interstitial H near the Al2O3/GaN(0001) interface, 5.1 Å into the amorphous Al2O3 from interface 1, the Ga face, (0001), of GaN against Al2O3, bonded to 1 O at charge +1, bonded to 1 Al at charge -1, Fermi level at the VBM of GaN, against H2 molecules by HISS (remark: one site in one model; includes a wider rearrangement of the stack; not checked against measurements) -> defect formation energy in charge state +1 -3.27 eV
CH3CH(CH3)N adsorbed on the Cu (111) facet by optB88-vdW//rev-vdW-DF2 (remark: the same calculation in rev-vdW-DF2 missed its lab check) -> E_form (ref. CH4(g), NH3(g), H2(g)) 2.29 eV
F at an interstitial site in amorphous In-Ga-Zn oxide (In:Ga:Zn = 3:1:2 at. ratio), fluoride site at q = -1, F–In bond lengths 2.07 and 2.11 Å, Fermi level at the CBM, referenced to ½F2 by DD-PBE0 (remark: a learned potential made the glass; not checked against measurements; one site in one model) -> formation energy in charge state -1 -3.56 eV
SiH adsorbed on Si-terminated IrSi(011) (axes b < a < c) by RPBE//rev-vdW-DF2 (remark: the same calculation in rev-vdW-DF2 missed its lab check) -> ΔE_form (ref. SiH4(g) and H2(g)) -0.72 eV
N on O's site in amorphous InGaZnO4 of low density (5.53 g/cm³), at an O site originally bonded to Zn at 1.82 Å, Ga at 1.90 Å, In at 2.21 Å, In at 2.49 Å, Fermi level at the conduction band minimum, against ½N2 and ½O2 by HSE06 (remark: a learned potential made the glass; not checked against measurements, and a related check on crystals missed; one site in one model) -> formation energy in charge state +1 6.47 eV, formation energy in charge state -1 3.49 eV
SiCl2F adsorbed on the Si-terminated NiSi2(111) surface by rev-vdW-DF2 (remark: this method missed its lab check) -> ΔE_form (ref. HF(g), SiH4(g), HCl(g), H2(g)) -3.65 eV
MoBr2 adsorbate on the mixed molybdenum/nitrogen termination of beta-Mo2N(001) by r2SCAN+rVV10//rev-vdW-DF2 (remark: the same calculation in rev-vdW-DF2 missed its lab check) -> formation energy referenced to solid Mo and gas-phase HBr and H2 -3.13 eV
Cl on O's site in amorphous Ga-Zn oxide (Ga:Zn = 5:1), at an O site originally bonded to Ga at 1.83 Å, Ga at 1.84 Å, Ga at 1.92 Å, Fermi level at the conduction band minimum, against ½Cl2 and ½O2 by HSE06 (relaxed in HSE06) (remark: a learned potential made the glass; not checked against measurements; one site in one model; the ion has left its site, so it's more like an interstitial near a neutral vacancy) -> formation energy in charge state -1 4.22 eV
O interstitial near the Si(001) interface with Si4O5N2, 8.1 Å into the Si from interface 1, bonded to 2 Si at charge 0, Fermi level at the VBM of Si, against O2 molecules by HSE06 (remark: one site in one model; not checked against measurements) -> defect formation energy in charge state 0 -2.68 eV
CHCHCHCHCH on Rh(111) with 3.0 preadsorbed I atoms per nm², in-plane cell area 1.01 nm² by RPBE//rev-vdW-DF2 (remark: the same calculation in rev-vdW-DF2 missed its lab check on clean surfaces) -> ΔE_form (ref. CH4(g) and H2(g)) 6.47 eV, change in adsorbate binding energy from the clean surface (positive = weakened, negative = strengthened) 0.46 eV
AlH(CH3)2Cl adsorbed on the Al-terminated RuAl(100) surface by r2SCAN+rVV10//rev-vdW-DF2 (remark: the same calculation in rev-vdW-DF2 missed its lab check) -> reaction energy to form it from solid aluminum and gaseous CH4, HCl and H2 -2.28 eV
oxygen interstitial (O_i) in amorphous In-Ga oxide with In:Ga = 1:1, at a site where it rests at charge 0 as a peroxide ion, with O bonded to In at 2.17 Å, In at 2.19 Å, and O bonded to Ga at 1.96 Å, Ga at 2.20 Å, In at 2.29 Å, Fermi level at the conduction band minimum, against ½O2 by HSE06 (remark: a learned potential made the glass; not checked against measurements, and a related check on crystals missed; a single hole may be bound too weakly; one site in one model) -> formation energy in charge state -1 0.63 eV
F at an interstitial site in amorphous In-Ga-Zn oxide (In:Ga:Zn = 2:2:1 at. ratio), fluoride site at q = -1, F–In bond lengths 2.13 and 2.14 Å, Fermi level at the CBM, referenced to ½F2 by r²SCAN (remark: a learned potential made the glass; not checked against measurements; one site in one model) -> formation energy in charge state -1 -3.26 eV
W((CH3)3CN)(N(CH3)2)2 adsorbed on W(110) by optB88-vdW//rev-vdW-DF2 (remark: the same calculation in rev-vdW-DF2 missed its lab check) -> reaction energy to form it from solid tungsten and gaseous CH4, NH3 and H2 3.02 eV
adsorbed CH2CH on the Si termination of C49-TiSi2(021) (indexed with a < c < b) by rev-vdW-DF2 (remark: this method missed its lab check) -> ΔE_form (ref. CH4(g) and H2(g)) 1.52 eV
Ta(CH3CH(CH2)CH3)Cl4 on Al-terminated Al3Ta(110) by rev-vdW-DF2 (remark: this method missed its lab check) -> reaction energy to form it from solid tantalum and gaseous CH4, HCl and H2 -2.53 eV